First-principles data

HSE06 run on cubic PZO finished: calculated direct gap Eg,dir = 3.485 eV
LDA run on Ge₂N₂O (space group Cmc2₁, #36) (remark: doubtful: it includes the strain energy of another functional's geometry) finished: ΔHf = -0.88 eV/atom
PBE run on ScNb₃Al₁₂ (space group P4mm, #99) finished: calculated bandgap = 0.00 eV
HSE06 run on InGaSeTe (space group R3m, #160) finished: calculated bandgap = 1.18 eV